Calculated properties

formula, space group, system, theory, "resistivity times mean free path, ρλ (in the basal plane) [10⁻¹⁶ Ω m²]", "resistivity times mean free path, ρλ (along c) [10⁻¹⁶ Ω m²]"
yuanjiangite (AuSn), -, -, PBEsol, 10.43, 12.01
D022-TiGa3, -, -, PBEsol, 13.86, 15.19
AgCuAl2, "R3m, rhombohedral", -, PBE, 9.140, 9.931
TiMoN2, P-6m2, on the lattice of HfMoN2, PBE, 9.528, 12.49
HfTiCN, "R3m, rhombohedral", on the lattice of HfZrCN, PBEsol, 9.845, 11.00
ZrGa3, I4/mmm, -, PBE, 15.01, 16.59
TiAl3-type TaPd3, -, -, PBEsol, 13.99, 17.28
NiCoSi2, "P4/mmm, tetragonal", -, PBEsol, 8.166, 10.52